First-principles data

We ran r²SCAN+rVV10 on LiIrGa2 (Fm-3m) and found that its formation enthalpy is -0.53 eV/atom.

We ran r2SCAN on VMoO3 (#161) and found that its formation enthalpy is -2.22 eV/atom.

When Pd3Tl2SeS (#160) is calculated with r2SCAN, the formation enthalpy is -0.41 eV/atom.

When PtSbI (#131) is calculated with r²SCAN+rVV10, the formation enthalpy is -0.38 eV/atom.